Calculated properties

Compound	Space group	Functional	Remark	Highest Γ-point phonon frequency [1/cm]
Mg2ZnO3 (magnesium zinc oxide)	No. 71	DFT (PBEsol)	without LO-TO splitting	485